Computed values

DFT-PBEsol run on Ni2CuAl intermetallic (No. 139), (100) slab, film 3.7 angstroms in thickness finished: electron work function = 4.7 eV
DFT-HSE06 run on K3NaP2O6F2 (No. 164), neutral fluorine vacancy (V_{F}), 42-site supercell finished: theoretical maximum gap around the Fermi energy = 2.757 eV, theoretical electronic gap between occupied and empty levels = 2.757 eV, net magnetic moment of the simulation cell (spin only) = 1 μ_B, largest on-site spin moment = 0.104 μ_B
PET-MAD-S 1.6 (machine-learned potential) run on La8Pt2Se2Te3S (No. 12) finished: ΔEf = -1.8 eV per atom
DFT-PBEsol run on hexagonal LiO (No. 194), germanium substituting for lithium (Ge_{Li}) (site 2 of 2), on 1 of 16 sublattice sites finished: unit-cell edge length a = 3.029 Å, unit-cell edge length c = 8.358 Å, ⟨d⟩ from the doped site to its 6 NNs = 1.952 Å, ΔV/V (per-atom volumes) = 3.940 %